Calculated properties

Compound & System & Functional & Remark & E(0/-1) − E$_{V}$, with E$_{V}$ of In$_{0.5}$Ga$_{0.5}$As [eV] \\
\hline
As dangling bond (backed by one As, one Ga and one In) with added OH near the interface of Al2O3 on As-terminated In0.5Ga0.5As(001) & at a depth of 0.9 Å in In$_{0.5}$Ga$_{0.5}$As, measured from interface 1 between its upper As-terminated (001) face and Al$_{2}$O$_{3}$ & r²SCAN & one site in one model; one charge is only metastable; a lower structure may be missing; the passivant also bonds to other atoms; the passivant doesn't stay bonded at the defect; the defect moves or rebonds away from this site; a nearby site is lower; a lower state of another sort isn't counted; the same calculation in HSE06 missed its lab check & -0.46 \\